Computed values

With DFT (PBE), we obtain for SrBiFeMnO6 [#146] (-3% [0001] uniaxial strain) a magnetic moment of 0.8 μB per atom.
Calculations on Cu2FeGeS4 [#42] (+3% shear, axes [010] and [001]) with DFT (PBE) yield a magnetic moment of 0.0 μB per atom.
Calculations on Cs2MnTe2 [Ibam] (-4.5% uniaxial strain along [010], other dimensions held) with SCAN yield a magnetic moment of 1.0 μB per atom.
Calculations on Ag2CoAlF7 [#74] with PBE+U yield a magnetic moment of 0.0 μB per atom.
With HSE06 hybrid DFT, we obtain for GdLuO3 [P3m1] a magnetic moment of 1.4 μB per atom.
Calculations on MnNi3 [Pm-3m] (on the lattice of MnPt3) with optB88-vdW yield a magnetic moment of 1.4 μB per atom. When unstrained MnNi3 (Cu3Au type (L1_2), Pm-3m) is measured, the saturation moment per atom is 1.02 μB.
Calculations on Rb3FeV2O8 [P-3m1] with r2SCAN meta-GGA yield a magnetic moment of 0.4 μB per atom.
With DFT-LDA, we obtain for V2S5 [P2/m] (at 1.5 GPa) a magnetic moment of 0.1 μB per atom.